Formula, Space group, System, Method, Remark, Result
Sr2PtPd3Ga4, P-4m2, "neutral Ga vacancy (site 3 of 3), 30-atom cell, from the pure elements", PET-OMat-S (machine-learned potential), -, formation energy 1.56 eV
La4Al3GaO12, P-1, -, HISS, -, calculated band gap 6.21 eV
AlCuF6, #148, "neutral interstitial H (H_i), 32-atom cell, from the pure elements", MS-PBEl, doubtful: it includes the strain energy of another functional's geometry, formation energy -1.04 eV
Zr2TiMoC4, C2/m, "neutral Zr-on-Ti antisite, 32-atom cell", r²SCAN, -, density of states within about 0.4 eV of the Fermi level 0.320 states/eV per atom